DFT results

compound & space group & case & functional & remark & result \\
\hline
a-Al$_2$O$_3$/a-SiO$_2$ stack & - & O atom (bonded to 1 Si at 1.73 Å and 2 Al at 1.83 to 1.85 Å; 4.2 Å from the defect's centre; 1.3 Å into the amorphous Al2O3 from the interface) at an O vacancy with added H (charge -1; 1.2 Å into the amorphous Al2O3 from the interface) in a stack & hybrid DFT (HSE06) & one small model of the interface; atoms move off their sites & IAO-derived net atomic charge q(O) in the ground state -0.88 e \\
amorphous HfO2 on amorphous In2O3 & - & O atom (bonded to 3 In at 2.07 to 2.34 Å and 1 Hf at 2.23 Å; 0.9 Å into the amorphous In2O3 from the interface) in a stack & hybrid DFT (HSE06) & one small model of the interface & IAO-derived net atomic charge q(O) in the ground state -0.82 e \\
gas-phase reaction HfCl3(StBu) → HfCl3 + StBu & - & - & a collision-limit estimate on ωB97M(2)//PBE0-D3(BJ) & not checked against measurements & log10 of the upper limit to the high-pressure-limit rate constant (s⁻¹) at 200 °C -23.1; log10 of the upper limit to the high-pressure-limit rate constant (s⁻¹) at 300 °C -15.7; log10 of the upper limit to the high-pressure-limit rate constant (s⁻¹) at 400 °C -10.5 \\
a-SiO$_2$ with a surface OH coverage of 4.1 per nm² & - & reaction Ru(tmm)(CO)3 → Ru(tmm)(CO)2* + CO (Ru(tmm)(CO)3 = tricarbonyl(trimethylenemethane)ruthenium) at a full inhibitor layer of pivalic acid (bound by tBuCOOH + OH* → C5H9O2* + H2O; 2.8 per nm²), 1.45 nm² supercell, gas pressure 10 Pa & transition-state theory on HSE06-D3(BJ)//r2SCAN+rVV10 & not checked against measurements; one patch of a glass that a learned potential made; the slab has a lower form; with estimated vibrations & decadic logarithm of the rate coefficient in s⁻¹ for reaction out of the adsorbed state at 250 °C -13.7 \\
Mo monomer at an A step (square microfacet) on Cu(111) & - & - & transition-state theory on PBEsol with r2SCAN+rVV10's prefactor & the same calculation in r2SCAN+rVV10 missed its lab check on barriers; the adatom is metastable, as it's lower once it enters or rearranges the surface; the prefactor is assumed, and may be tenfold off & k$_{ex}$,down per path (T = 25 °C) 1e+09 s⁻¹; k$_{ex}$,down per path (T = 100 °C) 4.1e+09 s⁻¹; k$_{ex}$,down per path (T = 250 °C) 2e+10 s⁻¹; k$_{ex}$,down per path (T = 400 °C) 4.9e+10 s⁻¹ \\
gas-phase protolysis WH2Cp2 + HCOOH → WH2(HCOO)Cp + CpH & - & - & ωB97M-V//ωB97X-D3(BJ) & this method missed its lab check on transition metals' reaction enthalpies & ΔH of reaction at 298 K 139.4 kJ mol⁻¹; reaction Gibbs energy Δ$_r$G at 100 °C and 1 bar 127.7 kJ mol⁻¹; reaction Gibbs energy Δ$_r$G at 200 °C and 1 bar 124.6 kJ mol⁻¹; reaction Gibbs energy Δ$_r$G at 300 °C and 1 bar 121.5 kJ mol⁻¹; reaction Gibbs energy Δ$_r$G at 400 °C and 1 bar 118.4 kJ mol⁻¹ \\
Al(acac) adsorbed on Ru(0001) & - & acac: acetylacetonate & RPBE//rev-vdW-DF2 & the same calculation in rev-vdW-DF2 missed its lab check & formation energy relative to Al(s), CH$_4$(g), H$_2$O(g) and H$_2$(g) 4.87 eV \\
transition state of the gas-phase ligand exchange Ni(CH2CHCH2)Cp + AlH3 → NiHCp + AlH2(CH2CHCH2) & - & step 1 of 2 on the triplet surface & ωB97X-D3(BJ) & - & r(Al–C) for the bond made in the reaction 2.05 Å; MBO of the Al–C bond that forms in the reaction 0.84 \\
TiSi & Pnma & free-standing 0.42 nm diameter [100] nanowire, 6 atoms per repeat, as Ti3Si3, 300 K, current along the wire & RPBE on rescaled r2SCAN geometries & not checked against measurements; partly reconstructed from the ideal cut & ballistic electrical conductance for a chemical potential shift of -0.2 eV 0.871 G₀; ballistic electrical conductance for a chemical potential shift of -0.1 eV 0.118 G₀; ballistic electrical conductance for a chemical potential shift of +0.1 eV 0.146 G₀; ballistic electrical conductance for a chemical potential shift of +0.2 eV 0.753 G₀ \\
bixbyite In2O3 & Ia-3 & vacancy of In next to a vacancy of O, charge 0, spin 1/2, on the In site with 6 O at a mean 2.19 Å, about C1 symmetry, nucleus: In with 6 O at 2.13 to 2.25 Å, 2.25 Å from the atom with the most spin & PBEsol on HSE06 geometries & this charge is never the stable one; the isotropic part lacks core polarization & ¹¹⁵In isotropic hyperfine constant -80.4 MHz; axial hyperfine parameter b for indium-115 (with A∥ = a + 2b) -2.24 MHz \\
dissociation of WFCl$_2$ into WCl$_2$ and F in the gas phase & - & - & ωB97M-V//ωB97X-D3(BJ) & not checked against measurements; a ground state's spin is unsure & bond dissociation energy at 0 K 5.75 eV \\
the gas-phase protolysis TiBr4 + H2O2 → Ti(OOH)Br3 + HBr & - & - & CCSD(T)//ωB97X-D3(BJ) & the same calculation in ωB97M-V missed its lab check on transition metals' reaction enthalpies & ΔH of reaction at 298 K -7.6 kJ mol⁻¹ \\